Within HSE06-D3(BJ)//r2SCAN+rVV10, the reaction Mg (adatom) + In (top layer) → Mg (top layer) + In (adatom) (an adatom's exchange into the top layer) on clean InP(110) (1.47 nm² cell) (remark: not checked against measurements; its electronic state is in doubt) is found to have an activation energy of 0.83 eV, a ΔE‡_rev of 1.55 eV and an overall activation energy, largest rise from any state to a later one of 0.91 eV.